Calculated properties

rev-vdW-DF2 gives Si3H8 on Si-terminated tetragonal MoSi2(112) with 8.1 preadsorbed Cl atoms per nm² (1.24 nm² cell) (remark: the surface itself rearranges; the layer has a lower arrangement that the search missed; may include a further rebuilding of the surface) a length of the longest Si-H bond within the adsorbed species of 1.50 Å and a length of the Si–Si bond in the adsorbed state of 2.35 Å.

HSE06 on r²SCAN+rVV10 geometries gives HfS2:Nb (space group P-3m1) with Nb substituting 11.1% of Hf, [Nb_Hf] = 1.7×10²¹ cm⁻³ (bulk layered crystal, periodic array of neutral dopants, at the undoped r2SCAN+rVV10 lattice, no spin-orbit coupling) (remark: not checked against measurements; its carriers are neither clearly free nor bound) a calculated mean position of the third-lowest in-gap impurity band in the majority-spin channel above Ev of 1.80 eV, a calculated bottom of the third-lowest majority-spin impurity band in the gap (above the valence band edge) of 1.57 eV, a calculated top of the third-lowest majority-spin impurity band in the gap (above the valence band edge) of 1.88 eV, an occupancy of the 3rd-lowest majority-spin in-gap impurity band of 0.0 %, a share on Nb of the third-lowest majority-spin impurity band in the gap of 53 % and a share on Nb's neighbors of the third-lowest majority-spin impurity band in the gap of 12 %.

DD-PBE0 on HSE06 geometries gives N at the O position paired with S at the O position (N_O–S_O) in m-HfO2 (charge 0, spin 1/2, on the O site with 4 Hf at a mean 2.20 Å and the O site with 3 Hf at a mean 2.08 Å, about C1 symmetry, nucleus: Hf with 6 O at 2.04 to 2.27 Å and 1 S at 2.43 Å, 4.15 Å from the atom with the most spin) (remark: this charge is never the stable one) a N↑ − N↓ in the atom's Voronoi cell of 0.011 electrons.

HSE06 on r²SCAN geometries gives an In atom (bonded to 5 O; to 6 O without the defect; 3.97 Å from the defect) at an O vacancy holding one H (charge +1; as H on metal; the missing O was bonded to 1 In, 1 Ga and 2 Zn; nearest metals In at 2.0 Å, Zn at 2.1 Å, Zn at 2.3 Å, Ga at 2.5 Å and In at 3.6 Å) in amorphous oxide with a metal composition of In:Ga:Zn = 3:2:1 (remark: such values missed their lab check, which had only other elements; a learned potential made the glass; includes a lasting rearrangement of the glass; the sign means little, as η is near 1) a ¹¹⁵In nuclear quadrupole coupling constant (C_Q) of 104 MHz.

HSE06 on r²SCAN geometries gives a Zn atom (bonded to 4 O; 2.28 Å from the defect) at interstitial H (charge +1; as a hydroxyl; nearest metals Zn at 2.3 Å, Zn at 2.4 Å, Zn at 2.5 Å, Ga at 2.8 Å and Zn at 2.8 Å) in amorphous oxide with a metal composition of In:Ga:Zn = 1:3:6 (remark: such values missed their lab check; a learned potential made the glass) a zinc-67 quadrupolar coupling C_Q of 37.4 MHz.

DFT (r2SCAN) predicts that a Ga atom (bonded to 5 O; 2.79 Å from the defect) at interstitial H (charge +1; as a hydroxyl; nearest metals Ga at 2.4 Å, Ga at 2.4 Å, Ga at 2.8 Å, Zn at 2.9 Å and Ga at 3.0 Å) in amorphous oxide with a metal composition of In:Ga:Zn = 1:4:1 (remark: such values missed their lab check; a learned potential made the glass) has a quadrupole interaction constant C_Q of the ⁷¹Ga nucleus of -17.3 MHz and a ηQ of 0.88.

DFT (r2SCAN) predicts that P at the C position paired with a C self-interstitial (P_C–C_i) in 4H-SiC (on the quasi-cubic site of C, net spin 0 μB at charge +3 and 1 μB at charge +2, in a metastable form at charge +3) (remark: it has rearranged away from the named sites; the pair isn't bound at some charges; one vibration describes it poorly; one charge would lose its carrier to a band; such values missed their lab check) has a SHR in charge state +3, from the geometry of charge state +2 of 14, an effective phonon energy ħΩ in charge state +3, along the +3/+2 configuration coordinate of 36 meV, a SHR in charge state +2, from the geometry of charge state +3 of 11 and an effective phonon energy ħΩ in charge state +2, along the +3/+2 configuration coordinate of 58 meV.

DFT (PBEsol) predicts that the band of the O-H stretch of weakly hydrogen-bonded OH bonded to Si (the higher in wavenumber of 2 such; 2 modes per cell) at the reacting site before the step Hf-O-H* + ZrCl4 → Hf-O-ZrCl3* + HCl (earlier: HfCl4 binds at O-H and loses Cl as HCl, then H2O replaces the grafted group's Cl with OH, releasing HCl (three times)) on α-cristobalite SiO2(101) slab bearing 4.9 single silanols (≡Si-OH) per square nanometer of surface (1.6 nm² cell) has a ⟨d⟩ of the stretching bonds of 0.978 Å.

hybrid DFT (HSE06) gives Ti at the Y position (Ti_Y) in cubic Y2O3 (charge +2, spin 1/2, on the Y site with 6 O at a mean 2.28 Å, about C1 symmetry, nucleus: O with 1 Ti at 1.94 Å and 3 Y at 2.41 to 2.51 Å, 2.98 Å from the atom with the most spin) a principal component of A(¹⁷O) with the smallest absolute value of 0.82 MHz, a ¹⁷O principal hyperfine coupling constant (middle by magnitude) of 0.87 MHz, a ¹⁷O A-tensor eigenvalue of largest magnitude of -14.9 MHz and a core contribution to the ¹⁷O Fermi contact term of 4.40 MHz.

DFT (PBEsol) predicts that ZnO [No. 186] (wurtzite structure, under a constant hydrostatic pressure of 8 GPa, in tension along [0001], other stresses relaxed, stress and strain counted from the hydrostatic state) has a σ_true (tension, ε = 15%) of 29.2 GPa, a σ_true (tension, ε = 17.5%) of 34.6 GPa, a σ_true (tension, ε = 20%) of 39.2 GPa, a σ_true (tension, ε = 22.5%) of 41.5 GPa, a σ_true (tension, ε = 23.8%) of 41.3 GPa and a σ_true (tension, ε = 25%) of 37.8 GPa.

hybrid DFT (HSE06) predicts that Ni at the Nb position (Ni_Nb) in ferroelectric LiNbO3 (remark: less sure for a partly filled d or f shell; a charge may not be stable; an unsure finite-size correction; the host's gap is unsure; this method missed its lab check) has an ε(3−/5−) − Ev of 4.86 eV and an Ec − ε(3−/5−) of 0.27 eV.

harmonic transition-state theory on rev-vdW-DF2 predicts that SiH2F(a) → SiH2(a) + F(a) on CoSi2(110)-Co/Si (remark: this method missed its lab check on barriers) has a log10 k_fwd (s⁻¹) at 200 °C of 4.7, a log10 k_fwd (s⁻¹) at 300 °C of 6.1, a log10 k_fwd (s⁻¹) at 400 °C of 7.1 and a log10 of the reverse reaction rate per site in s⁻¹ at unit coverages and 300 °C of 7.7.

PBEsol ΔSCF on HSE06 geometries predicts that a Ge atom (bonded to 1 H at 1.51 Å, 1 O at 1.78 Å and 2 Ge at 2.41 to 2.42 Å; bonded to the added H; 1.0 Å into the Ge from the interface) at interstitial H (charge -1; 0.1 Å into the amorphous GeO2 from the interface) in a stack of (001)Ge/GeO2 structure (remark: atoms' shifts narrowly missed their lab check; one small model of the interface; includes a wider rearrangement of the stack; atoms move off their sites) has a XPS binding-energy shift of Ge 2p from the same atom's defect-free value of -0.71 eV, an initial-state contribution to the Ge 2p core-level shift relative to the same atom without the defect of -0.58 eV and a Ge 2p ΔBE, final-state part (with defect minus without, same atom) of -0.13 eV.

harmonic transition-state theory on optB88-vdW//rev-vdW-DF2 gives Al–Cp bond cleavage in adsorbed Al(CH3CH(CH2)CH3)(Cp) that leaves both Al(CH3CH(CH2)CH3) and Cp bound to Al/Rh-terminated RhAl(110) (remark: the same calculation in rev-vdW-DF2 missed its lab check on barriers; an adsorbate's ring lies on the surface, and has nearly left its metal) a log10 k_fwd (s⁻¹) at 200 °C of 11.3, a log10 k_fwd (s⁻¹) at 300 °C of 11.7 and a log10 k_fwd (s⁻¹) at 400 °C of 12.0.

binary-encounter-Bethe (BEB) theory on G0W0 levels//ωB97X-D3(BJ) gives gaseous NH2F (name: fluoroamine) (remark: this method missed its lab check) a maximum total EI cross section of 3.88 Å².

r²SCAN+rVV10 gives a short-circuited Pt(001)/BaTiO3(001)/Pt(001) capacitor with a tetragonal P4mm film (17 cation planes thick, ending in TiO2, fcc Pt strained to fit the film, abrupt single-domain model, with Al in place of all the outermost cations at its top interface, polarized toward the top interface, at the interface that the polarization points toward) (remark: not checked against measurements) a density of atomic contacts across the interface between film-side O and electrode-side Pt of 12.7 per nm², a shortest distance from a film oxygen atom to an electrode platinum atom of 2.11 Å, a mean contact distance d(O_film–Pt_electrode) of 2.11 Å, a density of atomic contacts across the interface between film-side Al and electrode-side Pt of 25.4 per nm², a shortest distance from a film aluminum atom to an electrode platinum atom of 2.95 Å and a mean contact distance d(Al_film–Pt_electrode) of 2.95 Å.